Calculated properties

- O2* → 2 O* on C2H5-precovered Ru(0001) (2.9 C2H5/nm²), A = 1.02 nm²: harmonic transition-state theory on rev-vdW-DF2 (remark: this method missed its lab check on clean surfaces' barriers; an adsorbed state may be short-lived; it may split as it lands; the layer rearranges into a higher form than its reference, and a lower one may exist; the search may have missed a lower arrangement of the layer; no saddle, as the path falls straight to the products) log10 of the forward rate constant in s⁻¹ (200 °C) 11.1, log10 of the forward rate constant in s⁻¹ (300 °C) 11.6, log10 of the forward rate constant in s⁻¹ (400 °C) 11.8
- dissociation of adsorbed MoOI3 into adsorbed MoI3 and O on Mo(110): harmonic transition-state theory on RPBE//rev-vdW-DF2 (remark: further bonds break past the saddle) log10 of the forward rate constant in s⁻¹ (200 °C) 12.4, log10 of the forward rate constant in s⁻¹ (300 °C) 12.4, log10 of the forward rate constant in s⁻¹ (400 °C) 12.4